amorphous InGaZnO_x (In/Ga/Zn molar ratio 1/2/1), O atom (bonded to 1 In, 1 Ga and 1 Zn; 2.84 Å from the defect) at interstitial H (charge -1; as H on metal; nearest metals Ga at 1.7 Å, In at 2.1 Å, Zn at 3.5 Å, Ga at 3.6 Å and Ga at 3.8 Å) by r²SCAN (remark: not checked against measurements; a learned potential made the glass; usually not the lowest form at this charge; includes a lasting rearrangement of the glass; without the cell's charged background, about 0.2 eV higher per unit of positive charge; with the core hole its sign may differ) → initial-state O 1s binding-energy shift (relative to its element's mean in the defect-free film) -0.41 eV, initial-state O 1s binding-energy shift (relative to the same atom without the defect) -0.01 eV
amorphous indium-gallium oxide (1:5 In:Ga), O atom (bonded to 3 Ga; 2.80 Å from the defect) at an O vacancy with two H 4.2 and 7.2 Å away (charge +2; as one H on metal and a hydroxyl; the missing O was bonded to 3 Ga; the metals nearest to the vacant site are Ga at 1.9 Å, Ga at 2.2 Å, Ga at 2.3 Å, Ga at 3.0 Å and Ga at 3.0 Å) by r²SCAN (remark: not checked against measurements; a learned potential made the glass; without the cell's charged background, about 0.2 eV higher per unit of positive charge; with the core hole its sign may differ) → initial-state O 1s binding-energy shift (relative to its element's mean in the defect-free film) -0.17 eV, initial-state O 1s binding-energy shift (relative to the same atom without the defect) 0.33 eV
amorphous Ga2O3, O atom (bonded to 4 Ga; to 3 Ga without the defect; 2.85 Å from the defect) at interstitial H (charge -1; as a hydroxyl; nearest metals Ga at 2.4 Å, Ga at 2.5 Å, Ga at 2.7 Å, Ga at 2.7 Å and Ga at 2.8 Å) by r²SCAN (remark: not checked against measurements; a learned potential made the glass; metals trap two of the electrons; without the cell's charged background, about 0.2 eV higher per unit of positive charge; with the core hole its sign may differ) → initial-state O 1s binding-energy shift (relative to its element's mean in the defect-free film) -0.01 eV, initial-state O 1s binding-energy shift (relative to the same atom without the defect) 0.07 eV
amorphous InGaZnO_x (In/Ga/Zn molar ratio 3/2/1), O atom (bonded to 1 In, 1 Ga and 1 Zn; 3.94 Å from the defect) at an O vacancy with one H 3.5 Å away (charge -1; as H on metal; the missing O was bonded to 1 Ga and 3 Zn; the metals nearest to the vacant site are Zn at 1.5 Å, Ga at 1.7 Å, Zn at 2.0 Å, In at 3.3 Å and Ga at 3.5 Å) by r²SCAN (remark: not checked against measurements; a learned potential made the glass; metals trap two of the electrons, and in HSE06 such forms are almost never as stable as charge +1; without the cell's charged background, about 0.2 eV higher per unit of positive charge; with the core hole its sign may differ) → initial-state O 1s binding-energy shift (relative to its element's mean in the defect-free film) -0.39 eV, initial-state O 1s binding-energy shift (relative to the same atom without the defect) -0.39 eV
amorphous indium-gallium oxide (2:1 In:Ga), O atom (bonded to 4 In; 3.95 Å from the defect) at an O vacancy (charge 0; the missing O was bonded to 2 In and 1 Ga; nearest metals Ga at 1.7 Å, In at 1.9 Å, In at 2.4 Å, In at 3.0 Å and Ga at 3.1 Å) by r²SCAN (remark: not checked against measurements; a learned potential made the glass; with the core hole its sign may differ) → initial-state O 1s binding-energy shift (relative to its element's mean in the defect-free film) 0.02 eV, initial-state O 1s binding-energy shift (relative to the same atom without the defect) -0.17 eV
amorphous gallium-zinc oxide (5:1 Ga:Zn), O atom (bonded to 2 Ga and 1 Zn; 3.19 Å from the defect) at an O vacancy with one H 2.9 Å away (charge -1; as H on metal; the missing O was bonded to 3 Ga; the metals nearest to the vacant site are Ga at 1.5 Å, Ga at 1.6 Å, Ga at 2.1 Å, Ga at 3.1 Å and Ga at 3.5 Å) by r²SCAN (remark: not checked against measurements; a learned potential made the glass; metals trap two of the electrons; without the cell's charged background, about 0.2 eV higher per unit of positive charge; with the core hole its sign may differ) → initial-state O 1s binding-energy shift (relative to its element's mean in the defect-free film) -0.20 eV, initial-state O 1s binding-energy shift (relative to the same atom without the defect) -0.10 eV
amorphous indium-zinc oxide (5:1 In:Zn), O atom (bonded to 3 In and 1 Zn; 2.96 Å from the defect) at two interstitial H from a split H2 (charge 0; as one H on metal and a hydroxyl; the metals nearest to either H are In at 1.8 Å, Zn at 2.3 Å, Zn at 2.4 Å, In at 2.8 Å and In at 2.8 Å) by r²SCAN (remark: not checked against measurements; a learned potential made the glass; with the core hole its sign may differ) → initial-state O 1s binding-energy shift (relative to its element's mean in the defect-free film) 0.11 eV, initial-state O 1s binding-energy shift (relative to the same atom without the defect) -0.26 eV
amorphous InGaZnO4 with a low mass density of 5.24 g cm⁻³, O atom (bonded to 1 In, 1 Ga and 1 Zn; 3.93 Å from the defect) at interstitial H (charge +1; as a hydroxyl; nearest metals Ga at 2.4 Å, Ga at 2.6 Å, In at 2.8 Å, In at 3.1 Å and Zn at 3.3 Å) by r²SCAN (remark: not checked against measurements; a learned potential made the glass; includes a lasting rearrangement of the glass; without the cell's charged background, about 0.2 eV higher per unit of positive charge; with the core hole its sign may differ) → initial-state O 1s binding-energy shift (relative to its element's mean in the defect-free film) 0.27 eV, initial-state O 1s binding-energy shift (relative to the same atom without the defect) 0.04 eV
amorphous gallium-zinc oxide (1:2 Ga:Zn), O atom (bonded to 1 Ga and 3 Zn; 3.29 Å from the defect) at an O vacancy (charge 0; the missing O was bonded to 1 Ga and 3 Zn; nearest metals Zn at 1.4 Å, Ga at 1.7 Å, Zn at 2.5 Å, Zn at 2.7 Å and Zn at 2.8 Å) by r²SCAN (remark: not checked against measurements; a learned potential made the glass; with the core hole its sign may differ) → initial-state O 1s binding-energy shift (relative to its element's mean in the defect-free film) 0.45 eV, initial-state O 1s binding-energy shift (relative to the same atom without the defect) -0.04 eV
amorphous InGaZnO_x (In/Ga/Zn molar ratio 2/1/3), O atom (bonded to 1 In, 1 Ga and 1 Zn; 3.30 Å from the defect) at an O vacancy (charge +2; the missing O was bonded to 1 Ga and 3 Zn; nearest metals Zn at 2.3 Å, Zn at 2.4 Å, Zn at 2.6 Å, Ga at 3.0 Å and Zn at 3.4 Å) by r²SCAN (remark: not checked against measurements; a learned potential made the glass; without the cell's charged background, about 0.2 eV higher per unit of positive charge; with the core hole its sign may differ) → initial-state O 1s binding-energy shift (relative to its element's mean in the defect-free film) 0.36 eV, initial-state O 1s binding-energy shift (relative to the same atom without the defect) 0.27 eV
amorphous InGaZnO_x (In/Ga/Zn molar ratio 2/3/1), O atom (bonded to 2 In, 1 Ga and 1 Zn; 3.62 Å from the defect) at interstitial H (charge -1; as a hydroxyl; nearest metals Ga at 2.4 Å, Zn at 2.6 Å, In at 2.8 Å, Ga at 3.0 Å and Ga at 3.1 Å) by r²SCAN (remark: not checked against measurements; a learned potential made the glass; metals trap two of the electrons, and in HSE06 such forms are almost never as stable as charge +1; includes a lasting rearrangement of the glass; without the cell's charged background, about 0.2 eV higher per unit of positive charge; with the core hole its sign may differ) → initial-state O 1s binding-energy shift (relative to its element's mean in the defect-free film) 0.30 eV, initial-state O 1s binding-energy shift (relative to the same atom without the defect) -0.04 eV
amorphous In-Zn oxide (In:Zn = 2:1), O atom (bonded to 2 In and 2 Zn; 2.87 Å from the defect) at interstitial H (charge +1; as a hydroxyl; nearest metals Zn at 2.4 Å, In at 2.8 Å, In at 2.8 Å, In at 2.9 Å and In at 3.2 Å) by r²SCAN (remark: not checked against measurements; a learned potential made the glass; without the cell's charged background, about 0.2 eV higher per unit of positive charge; with the core hole its sign may differ) → initial-state O 1s binding-energy shift (relative to its element's mean in the defect-free film) 0.27 eV, initial-state O 1s binding-energy shift (relative to the same atom without the defect) 0.04 eV
amorphous gallium-zinc oxide (1:1 Ga:Zn), O atom (bonded to 2 Ga and 1 Zn; 3.21 Å from the defect) at an O vacancy holding one H (charge +1; as H on metal; the missing O was bonded to 2 Ga and 1 Zn; nearest metals Zn at 1.9 Å, Ga at 2.0 Å, Ga at 3.1 Å, Zn at 3.3 Å and Zn at 3.5 Å) by r²SCAN (remark: not checked against measurements; a learned potential made the glass; without the cell's charged background, about 0.2 eV higher per unit of positive charge; with the core hole its sign may differ) → initial-state O 1s binding-energy shift (relative to its element's mean in the defect-free film) 0.25 eV, initial-state O 1s binding-energy shift (relative to the same atom without the defect) 0.05 eV
amorphous indium-gallium oxide (1:2 In:Ga), O atom (bonded to 4 Ga; 3.44 Å from the defect) at interstitial H (charge +1; as a hydroxyl; nearest metals Ga at 2.4 Å, Ga at 2.5 Å, In at 3.0 Å, Ga at 3.2 Å and Ga at 3.3 Å) by r²SCAN (remark: not checked against measurements; a learned potential made the glass; includes a lasting rearrangement of the glass; without the cell's charged background, about 0.2 eV higher per unit of positive charge; with the core hole its sign may differ) → initial-state O 1s binding-energy shift (relative to its element's mean in the defect-free film) 0.97 eV, initial-state O 1s binding-energy shift (relative to the same atom without the defect) -0.13 eV
amorphous In-Zn oxide (In:Zn = 1:5), O atom (bonded to 4 Zn; 3.50 Å from the defect) at an O vacancy (charge 0; the missing O was bonded to 4 Zn; nearest metals Zn at 1.7 Å, Zn at 1.7 Å, Zn at 1.8 Å, Zn at 2.4 Å and Zn at 3.2 Å) by r²SCAN (remark: not checked against measurements; a learned potential made the glass; with the core hole its sign may differ) → initial-state O 1s binding-energy shift (relative to its element's mean in the defect-free film) -0.16 eV, initial-state O 1s binding-energy shift (relative to the same atom without the defect) -0.16 eV